| formula | symmetry | case | theory | density of states within about 0.4 eV of the Fermi energy [states/eV per atom] |
|---|---|---|---|---|
| Pt<sub>2</sub>Pd<sub>7</sub> intermetallic | P-31m, no. 162 | neutral platinum vacancy (VPt), calculated in a cell of 27 atoms | HSE12 | 1.017 |
| RuCu<sub>8</sub>Al<sub>3</sub> intermetallic | P3m1, no. 156 | gold dopant on a copper site (AuCu) (site 1 of 8), doped with 12.5% gold | LDA | 0.396 |